According to r²SCAN0, LiCa7Te8F48 in I4mm (remark: the magnetic order is undecided) has a total magnetic moment per atom of 0.02 μB per atom.
According to r2SCAN, zinc silicon nitride in P41212, tetragonal has a total magnetic moment per atom of 0.00 μB per atom.
At the optB86b-vdW level, Bi2SnO4 in I4/mmm, tetragonal shows a total magnetic moment per atom of 0.00 μB per atom.
At the r2SCAN level, Nb6Co3NiSi2 in R-3m, rhombohedral shows a total magnetic moment per atom of 0.32 μB per atom.
At the r2SCAN level, NiHf3S6 in C2/m, monoclinic shows a total magnetic moment per atom of 0.00 μB per atom.
According to r2SCAN, CuMg4O5 in I4/mmm (remark: the magnetic order is undecided) has a total magnetic moment per atom of 0.10 μB per atom.
At the r²SCAN+rVV10 level, Rb3LaO3 in C2/m, monoclinic shows a total magnetic moment per atom of 0.00 μB per atom.
At the r²SCAN+rVV10 level, orthorhombic cobalt ditelluride in Pnnm, orthorhombic shows a total magnetic moment per atom of 0.33 μB per atom.
At the r2SCAN level, Ca2RhH6 in Fm-3m, cubic shows a total magnetic moment per atom of 0.00 μB per atom.
According to r²SCAN+rVV10, Ta11Pd20Hg8 in Imm2, orthorhombic has a total magnetic moment per atom of 0.00 μB per atom.
According to r2SCAN, EuZn7Ni8(CN)32 in I222, orthorhombic (remark: the magnetic order is undecided) has a total magnetic moment per atom of 0.09 μB per atom.
At the r²SCAN+rVV10 level, AgPt2IrSe6 in P-31m, trigonal shows a total magnetic moment per atom of 0.00 μB per atom.